Computed values

ILuPTl, ultrathin sheet | HSE06 (remark: doubtful) | CBM depth below vacuum 3.17 eV
MoS$_{2}$, ultrathin sheet, bilayer, one layer rotated by 180°, S at the hollow site | vdW-DF-cx | CBM depth below vacuum 4.18 eV